Computed values

[PET-MAD-S 1.6+D3(BJ) (machine-learned potential)] In2Ga2Se5Te (space group P1), neutral Se vacancy (site 1 of 5), 30-atom cell, from the pure elements: defect formation enthalpy ΔH_f = 1.1 eV
[r2SCAN+D3(BJ)] Rh8Pd (space group I4/mmm), neutral antisite Pd on the Rh sublattice (next to 2 Pd and 10 Rh), 27-atom host supercell, Rh-rich regime: defect formation enthalpy ΔH_f = -0.1 eV